| crystal | system | functional | remark | F 1s XPS chemical shift referenced to the F atom bonded to Xe in the free XeF2 molecule [eV] |
|---|---|---|---|---|
| hydroxylated m-HfO2(001) slab with 7.6 bridge-bonded OH per nm² of surface | F atom (bonded to 2 Hf of the surface) of reacted XeF2 (split into Xe (with no bond to the surface) and 2 × F (on Hf)), coverage 0.95 per nm² | PBEsol ΔSCF on r2SCAN+rVV10 geometries | not checked against measurements; other products may be lower | -1.04 |